First-principles data

crystal; symmetry; case; functional; remark; principal ¹⁷⁷Hf hyperfine value (smallest in size) [MHz]; principal ¹⁷⁷Hf hyperfine value (middle in size) [MHz]; principal ¹⁷⁷Hf hyperfine value (largest in size) [MHz]
HfO2; Pca2_1; (C_O–V_O) defect complex, charge +1, spin 1/2, on the O site with 4 Hf at a mean 2.18 Å and the O site with 4 Hf at a mean 2.18 Å, about C1 symmetry, nucleus: Hf with 5 O at 2.04 to 2.20 Å and 1 C at 2.18 Å, 2.18 Å from the atom with the most spin; HSE06 hybrid DFT; "this charge is never the stable one; the electron may be partly the host's own; the isotropic part lacks core polarization"; -20.9; -23.5; -24.4